rMS-RPBEl predicts that MoAs (P-6m2, no. 187) (-2% [0001] uniaxial strain) has a volume of 15.9 Å^3/atom.
MS-B86bl predicts that TaRuCoAl (P4mm, no. 99) has a heat of formation of -0.51 eV per atom.
r2SCAN meta-GGA gives Zr3Sb2 (R-3m) a heat of formation of -0.57 eV per atom.
HSE06 hybrid DFT gives Ti2WIn (P4/mmm) a min. optical phonon freq. at Γ (imag. as negative) of 120.8 cm^-1.
DFT (PBEsol) gives VRh2Ag (Ama2, no. 40) a heat of formation of -0.07 eV per atom.
r2SCAN meta-GGA gives Ni2AgGa2 (P-3m1, no. 164) a volume of 14.5 Å^3/atom.
DFT-LDA gives Sc2RhSn (P4/mmm) a density of states N(E) averaged over approximately EF ± 0.2 eV of 0.549 states/eV per atom and a ⟨vF⟩ of 4.024 10⁵ m/s.
HSE06 hybrid DFT gives BaSrAg2Zn2 (P-3m1) a theoretical electronic band gap of 0.00 eV.